Compound	Symmetry	Method	Shear modulus [GPa]	Young modulus [GPa]
NaWO₃	C2/m, No. 12	r2SCAN meta-GGA	98	250